PBEsol run on chalcopyrite AgInSe2 [I-42d] finished: lattice parameter a = 6.065 Å, c-axis lattice parameter = 11.88 Å [observed: a = 6.102, c = 11.69 Å (chalcopyrite, 298 K)]
LDA run on ZrGa2-type Al2Ti, (010) surface, film 6.0 angstroms in thickness finished: DOS within ~0.2 eV of EF = 0.424 states/eV per atom